Computed values

* Ti4WAl2C3 (R3m), neutral W vacancy, 40-atom cell, from the pure elements: optPBE-vdW (remark: doubtful: it includes the strain energy of another functional's geometry) formation energy 2.57 eV
* rhombohedral InGa4Al2As7 (R3m), neutral gallium vacancy (VGa) (site 3 of 4), relative to the pure elements, supercell of 42 atoms: MS-PBEl (remark: doubtful: it includes the strain energy of another functional's geometry) formation energy 3.38 eV
* rhombohedral ordered Hf0.5Zr0.5Ge (R-3m), neutral zirconium vacancy (VZr), relative to the pure elements, supercell of 28 atoms: DFT-r2SCAN formation energy 4.75 eV
* tetragonal FeIr4Al3 (P4/mmm), neutral iron vacancy (VFe), relative to the pure elements, supercell of 32 atoms: MACE-MPA-0 (machine-learned potential) formation energy 0.69 eV
* tetragonal HfSn2GeO8 (P-4m2), neutral oxygen vacancy (VO) (next to 1 Ge and 2 Sn), relative to the pure elements, supercell of 24 atoms: MS2 (remark: doubtful: it includes the strain energy of another functional's geometry) formation energy 4.30 eV
* orthorhombic V4C3 (Cmmm), neutral vanadium vacancy (Vac_V) (4-fold site), 28-atom simulation cell, C-rich chemical potentials: PET-OMat-S (machine-learned potential) formation energy 2.74 eV
* orthorhombic Ca3Cu2O5 (Immm), neutral copper vacancy (VCu), relative to the pure elements, supercell of 50 atoms: AM05 (remark: doubtful: it includes the strain energy of another functional's geometry) formation energy 1.23 eV
* hexagonal TaWS4 (P-6m2), neutral tungsten vacancy (VW), relative to the pure elements, supercell of 24 atoms: LAK (remark: doubtful: it includes the strain energy of another functional's geometry) formation energy 6.09 eV